DFT results

compound	space group	functional	spin polarisation of the current, negative for the minority spin [%]	lowest plasma frequency of any direction [eV]	highest plasma frequency of any direction [eV]	resistivity times mean free path [10⁻¹⁶ Ω m²]	resistivity times mean free path, along the best axis [10⁻¹⁶ Ω m²]	resistivity times mean free path, along the worst axis [10⁻¹⁶ Ω m²]
CeIr3	R-3m	r2SCAN meta-GGA	-12	2.16	2.51	22.6	20.2	24.1
Al2PdNi	P4/mmm	r2SCAN meta-GGA	0.00	7.15	7.45	8.3	8.1	8.7
AlU2	C2/m	r2SCAN meta-GGA	0.00	2.46	3.45	13.4	9.7	18.8
Zn6Rh5Mn	Immm	r2SCAN meta-GGA	0.00	3.93	4.45	17.0	15.2	19.1
AlHfFe2	Fm-3m	r2SCAN meta-GGA	0.00	2.75	2.75	15.1	15.1	15.1
Al6Cu4Ca	P-6m2	r2SCAN meta-GGA	0.00	4.06	5.81	18.3	12.4	23.9
MnNi4Ga3	P4/mmm	r2SCAN meta-GGA	0.00	2.88	5.20	10.9	8.5	25.2
Cu4YSi2	Cmmm	r2SCAN meta-GGA	0.00	5.72	6.72	11.8	10.3	13.3